Computed values

We ran r²SCAN molecular dynamics on the recoil ejection of SiF2 from the surface of α-quartz SiO2(0001) with 9.7 geminal silanols per nm², then modified (OH replaced by F: 6.3 per nm²) (recoil: 17.77 eV to whole SiF2, direction: outward normal, Si-O bonds to surface: 2, depth of group's Si below highest atom: 1.28 Å, cell: 1.44 nm², temperature: 0 K, one trajectory) (remark: may be off, as the trajectory didn't conserve energy well) and found that its net restoring force F acting on the recoiling SiF2 at 278.23 fs is 0.60 eV/Å and its net restoring force F acting on the recoiling SiF2 at 344.23 fs is 0.76 eV/Å.